Calculated properties

Formula; Space group; Case; Theory; Remark; Result
gaseous InEtCl2; -; name: dichloro(ethyl)indium; PBE0-D3(BJ)//ωB97X-D3(BJ); not checked against measurements; "first vertical ionization energy 9.98 eV; adiabatic ionisation potential (AIP) 9.18 eV; vertical electron affinity 0.27 eV; adiabatic electron affinity 1.62 eV; vertical detachment energy of the anion 2.56 eV"
EtOH adsorbed on Ge(100)-(2×1), with one Cl on each dimer atom; -; molecular adsorption, coverage 0.78 nm⁻²; r2SCAN+rVV10; -; "surface distortion energy 0.19 eV; distortion energy of the adsorbate, E_dist,ads 0.02 eV; interaction term of the adsorption energy, with adsorbate and surface in their deformed geometries -0.64 eV; E_ads,nl (nonlocal dispersion part of the adsorption energy) -0.26 eV"
missing oxygen atom in amorphous Ga-Zn oxide with an Ga-to-Zn atomic ratio of 1:2; -; EF at the CBM, referenced to ½O2; HSE; "a learned potential made the glass; not checked against measurements"; standard deviation over samples of the lowest formation energy plus long-range migration barrier, charge +2 0.15 eV
7-layer MoS2 with AbA BcB CaC AbA BcB CaC AbA stacking; -; stacking sequence read from the bottom up, capital letters denote anions; r2SCAN+rVV10; not checked against measurements; interlayer E_bind (per interface) 22.20 meV Å⁻²
amorphous phase of In-Ga-Zn-O with 1:3:2 cation stoichiometry; -; "Ga atom (bonded to 4 O; 3.88 Å from the defect) at interstitial H (charge +1; as a hydroxyl; nearest metals Ga at 2.5 Å, Zn at 2.7 Å, In at 2.8 Å, Ga at 3.4 Å and Ga at 3.4 Å)"; HSE06 on r2SCAN geometries; "such values missed their lab check; a learned potential made the glass"; ⁷¹Ga quadrupole coupling constant (C_Q) 15.7 MHz
the aqueous cleavage of the Si-O bond of Si(OH)F2-OSiH3 (a cluster model of SiO2) by F⁻; -; 2 further explicit waters, etchant at 1 mol/L, an alternative to the lowest path found, associative path; ωB97M-V/SMD//B3LYP-D4; this method missed its lab check; activation free energy at 25 °C (largest rise from the reactants or any earlier minimum) 74.5 kJ/mol
bare InAs(110); -; reaction Si (adatom) + In (top layer) → Si (top layer) + In (adatom) (an adatom's exchange into the top layer), surface supercell of 1.57 nm²; transition-state theory on RPBE//r2SCAN+rVV10; not checked against measurements; "log10 of the rate constant in s⁻¹ at 400 °C 10.9; log10 of the rate constant in s⁻¹ at 550 °C 11.2; log10 of the rate constant in s⁻¹ at 700 °C 11.4"
interstitial carbon near the interfaces of SiO2 on the polar basal faces of 4H-SiC; -; 2.1 Å into the amorphous SiO2 from interface 1, the Si face, (0001), of 4H-SiC against SiO2, bonded to 1 O at charge +2, bonded to 1 H + 1 O + 1 Si at charge -1, Fermi level at the VBM of 4H-SiC, against graphite; r²SCAN; "one site in one model; probably a metastable form; the defect moves or rebonds away from this site; not checked against measurements"; defect formation energy in charge state +1 2.82 eV
the reaction MoCl* → Mo* + Cl* on Si-terminated tetragonal MoSi2(112) precovered with 12.1 O per nm²; -; 1.24 nm² cell; r2SCAN+rVV10//rev-vdW-DF2; "the same calculation in rev-vdW-DF2 missed its lab check on clean surfaces' barriers; the surface itself rearranges; the layer rearranges into a higher form than its reference, and a lower one may exist; an adsorbed atom has sunk below the surface; the layer has a lower arrangement that the search missed; the saddle has no imaginary mode on a rigid slab; may include a further rebuilding of the surface"; activation barrier relative to the adsorbed reactant 0.11 eV
Pca2_1 Hf0.5Zr0.5O2:Y with 6.25% Y on the cation sublattice and 1.56% compensating plus 3.12% uncompensated V_O on the O sublattice; -; cell relaxed to zero stress, single Hf15Zr15Y2O61 SQS, all units switched together via the tetragonal structure; DFT-LDA; "the same calculation in r2SCAN+rVV10 missed its lab check; real films switch at far lower fields"; "intrinsic coercive field from max. dE/dP along the path, forward switching 9.1 MV/cm; backward intrinsic coercive field (maximum-slope estimate from the switching path) 7.1 MV/cm"
amorphous HfO2 surface with an OH density of 6.7 nm⁻²; -; "reaction [C4H10N]* + Hf(NMe2)4 → NMe2* + [C4H10N]Hf(NMe2)3 (Hf(NMe2)4 = tetrakis(dimethylamido)hafnium) at a full inhibitor layer of butylamine (bound by BuNH2 + OH* → C4H10N* + H2O; 4.2 per nm²), less one molecule per cell,, supercell area of 1.19 nm²"; r2SCAN+rVV10; "not checked against measurements; in the adsorbed product the ligand only bridges to the surface; one patch of a glass that a learned potential made"; reaction energy to the adsorbed products, relative to the separated reactants -0.61 eV
amorphous In-Ga oxide (In:Ga = 1:5); -; "O atom (bonded to 1 In and 2 Ga; 3.50 Å from the defect) at interstitial H (charge -1; as H on metal; nearest metals Ga at 1.7 Å, Ga at 1.8 Å, Ga at 2.3 Å, Ga at 2.8 Å and In at 3.3 Å)"; r²SCAN; "not checked against measurements; a learned potential made the glass; usually not the lowest form at this charge; without the cell's charged background, about 0.2 eV higher per unit of positive charge; with the core hole its sign may differ"; "O 1s binding energy shift in the initial-state approximation, relative to the O mean in the pristine film -0.08 eV; O 1s BE shift (initial state only, same atom, defective minus pristine) -0.09 eV"
periodic bulk crystal of MgF2; P42/mnm; etch reaction MgF2(s) + 2 pyridine(g) → MgF2(py)2(g) (py = pyridine); ωB97M-V//r2SCAN+rVV10; only r2SCAN+rVV10 has a lab check's verdict; energy change of the overall reaction per etched atom 1.63 eV
amorphous InGaZnO4 of low density (5.24 g/cm³); -; "O atom (bonded to 1 In, 1 Ga and 2 Zn; 3.78 Å from the defect) at interstitial H (charge -1; as a hydroxyl; nearest metals Ga at 2.3 Å, Zn at 2.6 Å, Ga at 2.7 Å, Ga at 3.0 Å and In at 3.6 Å)"; r²SCAN; "not checked against measurements; a learned potential made the glass; metals trap two of the electrons, and in HSE06 such forms are almost never as stable as charge +1; without the cell's charged background, about 0.2 eV higher per unit of positive charge; with the core hole its sign may differ"; "O 1s binding energy shift in the initial-state approximation, relative to the O mean in the pristine film -0.13 eV; O 1s BE shift (initial state only, same atom, defective minus pristine) -0.10 eV"
oxygen interstitial (O_i) in a-In-Ga-Zn-O with In:Ga:Zn = 3:1:1; -; at a site where it rests at charge 0 as a peroxide ion, with O bonded to In at 2.16 Å, In at 2.26 Å, In at 2.42 Å, and O bonded to In at 2.23 Å, In at 2.30 Å, In at 2.35 Å, Fermi level at the conduction band minimum, against ½O2; HSE; "a learned potential made the glass; not checked against measurements, and a related check on crystals missed; a single hole may be bound too weakly; one site in one model"; formation energy in charge state -1 0.69 eV
Hf2Si2O5N2 glass; -; reaction Hf-O + HF → Hf-F + H-O of one molecule with one Hf-O bond, attack at the Hf of one HfO6 unit, 1.96 Å bond picked for low final-state energy, leaving O shared by 2 Hf with a bridging angle of 147°; r2SCAN+rVV10; "this method missed its lab check on reaction energies; a learned potential made the glass; other bonds change too; the search is unsure in glasses with a metal; the molecule splits at another bond first; the attacked bond doesn't fully break"; reaction energy relative to the gas-phase molecule and the pristine glass (negative = exothermic) -2.71 eV
the gas-phase ion-pair formation e⁻ + WCl(NH2) → W(NH2)⁺ + Cl⁻ + e⁻; -; -; ωB97M-V//ωB97X-D3(BJ); "not checked against measurements; a ground state's spin is unsure"; reaction threshold energy from thermochemistry at 0 K 7.90 eV
CH2CHCHCH2O adsorbed on the Rh(211) surface; -; -; rev-vdW-DF2; -; "shortest C-Rh distance (adsorbate C, surface Rh) 2.11 Å; shortest O-Rh distance (adsorbate O, surface Rh) 2.06 Å; d_max(C-C) within the adsorbate 1.51 Å; r(C–O) within the adsorbate 1.45 Å"
rock salt AlN with Zn on 8.33% of the cation sites and O on 8.33% of the anion sites; -; stress-free, one quasi-random Al44Zn4N44O4 cell; r²SCAN; the same calculation in r2SCAN+rVV10 missed its lab check; energy difference from the wurtzite phase, E − E_wurtzite 368.2 meV per formula unit
amorphous In-Ga-Zn oxide (In:Ga:Zn = 2:3:1); -; "In atom (neighbours O at 2.11, 2.12, 2.14, 2.21, 2.31 and 2.40 Å; nearest metal Ga at 2.94 Å; 2.97 Å from the defect) at interstitial H (charge 0; as H on metal; nearest metals Zn at 1.9 Å, Zn at 1.9 Å, In at 2.8 Å, In at 3.0 Å and Ga at 3.2 Å)"; r²SCAN; "a learned potential made the glass; this method's Ga and In couplings were 30 to 70% too small in two measured radicals; the isotropic part lacks core polarization; this form is never the stable one in HSE06"; "isotropic hyperfine constant A_iso of ¹¹⁵In -33.7 MHz; principal value of A(¹¹⁵In) with the smallest magnitude -32.9 MHz; intermediate-magnitude principal value of the ¹¹⁵In hyperfine tensor -34.0 MHz; largest-magnitude eigenvalue of the In-115 hyperfine matrix -34.3 MHz"
the reaction SiH2Cl2* → SiH2Cl* + Cl* on Mo(111); -; -; rev-vdW-DF2; it probably has a faster way to split; "length of the breaking Si-Cl bond in the transition state 2.46 Å; imaginary frequency of the transition state (magnitude, rigid slab) 92 1/cm; net Bader charge of the adsorbate at the transition state -0.93 e; change in forward activation energy on including zero-point energy 0.00 eV"
monoclinic HfO2(010) between TiN(001) electrodes; -; "Ti on Hf's site (3.3 Å into the monoclinic HfO2(010) from the electrode's outer plane; nearest its centre are Ti at 0.0 Å, O at 1.8 Å and O at 1.8 Å) in a stack"; PBEsol on r2SCAN geometries; "atoms' shifts narrowly missed their lab check; one small model of the interface; the stack has a lower, rebuilt form; includes a wider rearrangement of the stack"; "defect-induced Hf 4f BE shift in the initial-state approximation (one atom, 3.2 Å from the defect center) 0.38 eV; defect-induced O 1s BE shift in the initial-state approximation (one atom, 3.4 Å from the defect center) -0.23 eV; defect-induced Hf 4f BE shift in the initial-state approximation (one atom, 3.4 Å from the defect center) 0.06 eV; defect-induced N 1s BE shift in the initial-state approximation (one atom, 3.5 Å from the defect center) -0.22 eV; defect-induced Ti 2p BE shift in the initial-state approximation (one atom, 3.5 Å from the defect center) 0.00 eV; defect-induced initial-state Hf 4f binding-energy shift for one atom 3.6 Å from the defect center (lower-valued of 2 site types at that distance) 0.07 eV"
hydrogenated a-SiC containing 42 atom % H (Si40C44H60 supercell); -; reaction Si-Si + H2O → Si-OH + H-Si of one molecule with one Si-Si bond, at one 2.39 Å bond picked for a low transition state, with the attacked Si bonded to 2 C and 2 Si, and the leaving Si to 1 H, 2 C and 1 Si at angles of 98°, 116° and 116° to the bond, with the molecule beside it, before it reacts; r2SCAN+rVV10; the glass is a bond-switching model; "distance between the attacked and leaving Si atoms 2.38 Å; d(Si–O) between the attacked atom and the O from the molecule 4.29 Å; interatomic distance between the reacting molecule's O and the migrating H 0.97 Å; distance between the leaving Si and the transferred H 5.51 Å"
diffusion of the interstitial H along the Σ3 (111)[1-10] symmetric tilt grain boundary in CsCl-type NiAl; -; -; r²SCAN; not checked against measurements; "ΔEm ([1-10]) 0.84 eV; ΔEm ([11-2]) 0.84 eV; lowest-direction migration energy relative to bulk 0.29 eV; migration barrier in the easiest direction minus the bulk's, plus the segregation energy -0.38 eV"